Calculated properties

Crystal  Space group  Case  Theory  Remark  Result
MgTiO3  -  Cl substituting for O in a sheet, 1 in 18  WC  doubtful  ionization energy 2.62 eV
orthorhombic In2GaTe3 (100)  Immm, orthorhombic  film thickness 8.7 Å  r²SCAN  doubtful: it includes the strain energy of another functional's geometry  surface energy 0.34 J/m2